Simulation summary

At the Stillinger-Weber (force field) level, a sheet of WS2 (-1% biaxial strain in its plane) shows a lowest q = 0 optical phonon frequency ν_opt (minus sign if imaginary) of 277.4 1/cm.

According to r²SCAN, tetragonal WCu2Zn (space group P4/mmm, no. 123) has a lowest q = 0 optical phonon frequency ν_opt (minus sign if imaginary) of 115.9 1/cm.

According to rVV10, monoclinic C6H2F4O2 (space group P21/c, no. 14) (+2% (010) biaxial strain) has a lowest q = 0 optical phonon frequency ν_opt (minus sign if imaginary) of 46.92 1/cm.

According to GGA-PBEsol, LaAgGa (space group P63/mmc) has a lowest q = 0 optical phonon frequency ν_opt (minus sign if imaginary) of 47.58 1/cm.

At the MACE-MPA-0+D3(BJ) (machine-learned potential) level, cubic Sn3As4 (space group P-43m, no. 215) shows a lowest q = 0 optical phonon frequency ν_opt (minus sign if imaginary) of 49.78 1/cm.

According to MACE-MPA-0 (machine-learned potential), tetragonal TaNbCo3Al3 (space group P4mm, no. 99) has a lowest q = 0 optical phonon frequency ν_opt (minus sign if imaginary) of 109.8 1/cm.

According to PET-OMAD-S (machine-learned potential), hexagonal ordered ZrIrIn0.5Al0.5 (space group P-6m2, no. 187) has a lowest q = 0 optical phonon frequency ν_opt (minus sign if imaginary) of 37.18 1/cm.

At the PET-OMat-S (machine-learned potential) level, orthorhombic Hf2VNiSi4 (space group Pmm2, no. 25) (remark: doubtful: it relaxed to a cell whose proportions differ from the given one's by over 8%) shows a lowest q = 0 optical phonon frequency ν_opt (minus sign if imaginary) of 33.71 1/cm.

According to r²SCAN, Bi3AlO (space group Pm-3m) has a lowest q = 0 optical phonon frequency ν_opt (minus sign if imaginary) of -88.44 1/cm.

At the GGA-PBEsol level, rhombohedral BaAuCu2 (space group R-3m, no. 166) shows a lowest q = 0 optical phonon frequency ν_opt (minus sign if imaginary) of 41.20 1/cm.

At the GGA-PBEsol level, cubic MgNbCu2 (space group Fm-3m, no. 225) shows a lowest q = 0 optical phonon frequency ν_opt (minus sign if imaginary) of 134.1 1/cm.

At the PET-OMat-S (machine-learned potential) level, LaOs2In2B (space group P4/mmm) shows a lowest q = 0 optical phonon frequency ν_opt (minus sign if imaginary) of 46.37 1/cm.

At the SevenNet-0 (machine-learned potential) level, hexagonal HfPdNiAl (space group P63mc, no. 186) shows a lowest q = 0 optical phonon frequency ν_opt (minus sign if imaginary) of 68.10 1/cm.

At the GGA-PBEsol level, tetragonal perovskite barium titanium oxide (uniaxial strain ε = +1.2% along [110]) shows a lowest q = 0 optical phonon frequency ν_opt (minus sign if imaginary) of -156.9 1/cm, a mean high-frequency relative permittivity of 6.361 and a long-wavelength refractive index n∞ averaged over polarisation directions of 2.522. Measurements on unstrained BaTiO3 (P4mm) find an electronic permittivity of 5.8 (from n squared). Measurements on unstrained BaTiO3 (perovskite, P4mm) find a refractive index of 2.4.

At the PET-MAD-S 1.6 (machine-learned potential) level, orthorhombic KCd2F5 (space group Immm, no. 71) shows a lowest q = 0 optical phonon frequency ν_opt (minus sign if imaginary) of 57.83 1/cm.

At the MACE-MPA-0 (machine-learned potential) level, monoclinic Mn3Fe4Co (space group P2/m, no. 10) shows a lowest q = 0 optical phonon frequency ν_opt (minus sign if imaginary) of 86.21 1/cm.